Within HSE06 on r2SCAN geometries, an O atom (bonded to 1 In, 1 Ga and 1 Zn; 2.71 Å from the defect) at an O vacancy holding two H (charge 0; as two H on metals; the missing O was bonded to 3 Zn; nearest metals Zn at 1.6 Å, Zn at 2.1 Å, Zn at 2.3 Å, Zn at 3.1 Å and In at 3.7 Å) in amorphous InGaZnO4 (cooled at 270 K/ps) (remark: such values missed their lab check; a learned potential made the glass) is found to have a nuclear quadrupole coupling constant C_Q of ¹⁷O of 3.84 MHz.